Calculated properties

Q: What does r2SCAN+rVV10 give for SiH3(NMe2) adsorbed on a free monolayer of h-BN (coverage 0.74 per nm², intact)?
A: The E_def(surface) is 0.01 eV, the adsorbate distortion energy is 0.00 eV, the interaction energy (E_int) of the distorted fragments, adsorbate and surface is -0.45 eV and the nonlocal dispersion component of E_ads is -0.27 eV.

Task: estimate the r2SCAN+rVV10 result for BuSH adsorbed on α-cristobalite SiO2(101) with 2.4 OSiMe3 and 2.4 OH per nm² (adsorbed as the whole molecule, 0.61 per square nanometre) (remark: distant slab atoms move, so it may depend on the cell's size; one of several forms of this termination).
Answer: E_def(surface) 0.19 eV, adsorbate distortion energy 0.01 eV, interaction energy (E_int) of the distorted fragments, adsorbate and surface -0.79 eV and nonlocal dispersion component of E_ads -0.45 eV

Task: estimate the r2SCAN+rVV10 result for SiMe3(NHSiMe3) adsorbed on fluorinated α-Al2O3(0001), with 15.3 bridging F per nm² (adsorbed as the whole molecule, 0.73 per square nanometre).
Answer: E_def(surface) 0.00 eV, adsorbate distortion energy 0.02 eV, interaction energy (E_int) of the distorted fragments, adsorbate and surface -0.47 eV and nonlocal dispersion component of E_ads -0.39 eV

Task: estimate the r2SCAN+rVV10 result for TaCl₅ on p(2×2)-O/Ir(111), 0.25 ML O in fcc hollows (adsorbed as the whole molecule, 0.98 per square nanometre) (remark: at best metastable, as a reacted form is lower in r2SCAN+rVV10; a bond of the surface opens).
Answer: E_def(surface) 1.99 eV, adsorbate distortion energy 2.42 eV, interaction energy (E_int) of the distorted fragments, adsorbate and surface -7.26 eV, nonlocal dispersion component of E_ads -0.72 eV, change in zero-point vibrational energy on adsorption 0.02 eV and largest harmonic wavenumber of the adsorbed species 394 cm-1